the product complex of the gas-phase ligand exchange PtH2(MeCp)(CH3) + AlH3 → PtH3(MeCp) + AlH2(CH3), singlet by ωB97X-D3(BJ) => S − ΣS(free reactants) at 298 K, 1 bar -142.9 J/(mol K), d(Pt–Al) of the additional bond between the reactants 2.75 Å, Pt-Al Mayer bond order (extra bond between the reactants) 0.35, sum of Hirshfeld charges on the atoms of the first reactant 0.16 e
OH/H-terminated Ge(100)-(2×1) (one of each per dimer, all OH on the same side of the dimer row), surface O atom (bonded to Ge, and to Al of the adsorbate; level with the adsorbate-free surface's top heavy atom) beside the adsorbed product of the step O-H* + AlMe3 → O-AlMe2* + CH4, surface coverage 0.78 nm⁻² by PBEsol ΔSCF on r²SCAN+rVV10 geometries (remark: its lab check passed, but had no case like this; the product may have lower forms) => binding energy E_b of the oxygen 1s level with respect to the vacuum level of the surface without adsorbates (calibrated to one measured line) 534.40 eV
Si₂W [I4/mmm, tetragonal], unsupported (110) film with a thickness of 1.14 nm, made, thickness: 5 atomic layers, adsorbate: H (ordered, top side only), coverage: 5.6 atoms/nm² by PBEsol on rescaled r²SCAN geometries (remark: not checked against measurements) => adsorption energy per H atom relative to ½ H₂ (negative = bound, no ZPE) -0.63 eV
low-cristobalite SiO₂(101) with 4.9 single silanol groups per square nanometre, reaction O-AlEt2* + O3 → O-AlEt(OOOEt)* (oxidant's insertion; following O-H* + AlEt3 → O-AlEt2* + C2H6; the grafted Al is bonded to one O and one OH of the surface), surface supercell of 1.63 nm² by rev-vdW-DF2//r²SCAN+rVV10 (remark: not checked against measurements; a barrierless path may exist; a lower path may exist; a spin crossing wasn't calculated; an electron probably moves on adsorption; its electronic state is in doubt; one determinant describes ozone poorly; the surface has already gained unpaired spins) => ΔE‡ (from the adsorbed state) 0.20 eV
non-crystalline In-Zn oxide of metal composition In:Zn = 1:2, O atom (bonded to 4 Zn at 1.90 to 2.12 Å), defect-free, melt-quenched sample 4 by r²SCAN (remark: such values missed their lab check; a learned potential made the glass) => ¹⁷O quadrupolar coupling constant C_Q -3.02 MHz, electric-field-gradient (EFG) asymmetry η 0.28
amorphous GeSe, reaction Ge-Ge + CH3OH → Ge-OCH3 + H-Ge of one molecule with one Ge-Ge bond, at one 2.47 Å bond picked as typical, with the attacked Ge bonded to 2 Se and 2 Ge, and the leaving Ge to 2 Se and 2 Ge at angles of 91°, 102° and 151° to the bond, at the transition state by r²SCAN+rVV10 (remark: a learned potential made the glass) => imaginary-mode wavenumber with the rest of the host held rigid 692 cm⁻¹, distance between the attacked and leaving Ge atoms 3.42 Å, Ge–O distance (attacked atom to the molecule's O) 1.90 Å, d(O_molecule–H_transferred) 1.35 Å, distance of the transferred hydrogen atom from the leaving germanium atom 1.64 Å
the gas-phase ligand exchange Sn(CH3)4 + Zn(C2H5)2 → Sn(C2H5)(CH3)3 + Zn(C2H5)(CH3) by CCSD(T)//ωB97X-D3(BJ) (remark: not checked against measurements) => reaction enthalpy ΔH_r (298 K) -8.0 kJ/mol
SiHC(CH₃)(NCH₃)₂* dissociation to SiC(CH₃)(NCH₃)₂* and H* on NiSi(010) with mixed Ni/Si termination (indexed with b < a < c) by rev-vdW-DF2 (remark: this method missed its lab check; the surface itself rearranges) => E_TS − E_IS, with the adsorbed reactant as initial state 0.48 eV
the aqueous cleavage of the Ge-O bond of Ge(GeH3)3-OH (a cluster model of germanium) by HCl, 3 further explicit waters, etchant at 1 mol/L, its parts already together, direct path with no adduct by B3LYP-D4/C-PCM (remark: this method missed its lab check; a deeper minimum may come first, from which it would be higher) => Gibbs free energy increase at 25 °C between the two points that define the ωB97M-V barrier 30.9 kJ/mol
adsorbate-free Si₀.₅Ge₀.₅(100)-p(2×2) (buckled dimers), etch step (*Ge)(*GeF)(*Si)SiF → the surface without it + SiF2(g) (SiF2 leaving, with its neighbour's F; once the site has reacted with 1 F2), in-plane cell area of 1.22 nm² by r²SCAN+rVV10 (remark: for the first to leave a perfect terrace; its k-points omit Γ, so the gap may be too wide; one random arrangement of the alloy) => calculated band gap E_g of the thin slab after reaction (surface states included, any gas-phase product removed) 0.49 eV
NW [Pm3̄m, cubic], He bound to the N vacancy by PBEsol on rescaled r²SCAN geometries (remark: not checked against measurements; a site further from the vacancy may bind it more) => log10 of the vacancy-to-host-atom ratio at which half of the helium is trapped at 100 °C -1.7, log10 of the vacancy-to-host-atom ratio at which half of the helium is trapped at 400 °C -1.4, log10 of the vacancy-to-host-atom ratio at which half of the helium is trapped at 800 °C -1.3
MgSe₂Zn [P4̄m2, tetragonal], Ta on the Mg site, alloy with an ordered atomic arrangement by r²SCAN+rVV10 => tantalum Bader net charge at a total defect charge of +3 1.93 e, tantalum Bader net charge at a total defect charge of +2 1.74 e, tantalum Bader net charge at a total defect charge of +1 1.51 e, tantalum Bader net charge at a total defect charge of 0 1.25 e, tantalum Bader net charge at a total defect charge of -1 1.32 e